We ran GW (G0W0 from PBEsol) on BiSbTe5 (#8) (-3% uniaxial strain along [010], other dimensions held) and found that its theoretical E_g is 0.63 eV. When LaYPS (#160) is calculated with PBEsol (remark: without LO-TO splitting), the highest optical phonon frequency at Γ is 302 1/cm. When Mg2Rh4GaSi (#123) is calculated with HSE06, the theoretical E_g is 0.00 eV. We ran r2SCAN on Sn2Pb4SiO8 (#119) (remark: doubtful: the cell and its end members may not have kept one structure) and found that its mixing energy relative to Sn6SiO8 and Pb6SiO8 in the F-43m structure is -13.49 meV per atom. When Cs2AgAs (#63) (+4.5% biaxial strain in the (001) plane) is calculated with r2SCAN, the distance from Ag to its farthest first-shell neighbor is 2.554 Å and the (001) out-of-plane strain is -3.705 %. When ordered Cd0.25Hg0.75Te (#38) (+1.8% shear strain between [001] and [100]) is calculated with Stillinger-Weber (force field), the frequency of the lowest Γ-point optical mode (negative values denote imaginary frequencies) is 39.75 1/cm. When PdCuIn2 (#164) is calculated with HSE06, the mean atomic volume is 19.9 Å3/atom. We ran GW (G0W0 from r2SCAN) on β-Ga2O3 (C2/m) and found that its theoretical E_g is 4.55 eV. Measurements on it find a band gap of 4.9 eV (monoclinic).